Compound & Symmetry & Theory & Formation energy [eV/atom] \\
\hline
MnFeB2 & Pmmn, No. 59 & PBEsol & -0.5 \\
V2AlAs3 & Cm, No. 8 & r2SCAN+rVV10 & -0.4 \\
Ta4SnAs5 & C2/m, No. 12 & r2SCAN+rVV10 & -0.5 \\
Rb8Ba6Lu6PdTe7O42 & R-3, No. 148 & r²SCAN & -2.3 \\
RuRhAs2 & Pmn21, No. 31 & PBEsol & -0.4 \\
NiPtGeO5 & Pnnm & r2SCAN+U & -1.2 \\
GeNb4Te8 & Imm2, No. 44 & r²SCAN & -0.5 \\
ZrSnGe2 & C2/m & r²SCAN & -0.4 \\